Calculated properties

WNbTi8N10 (Cmmm, #65) | DFT (r2SCAN) (remark: doubtful: the cell and its end members may not have kept one structure) | E$_{mix}$ (ref. Ti$_4$NbN$_5$ and Ti$_4$WN$_5$, both I4/mmm): -1.895 meV/atom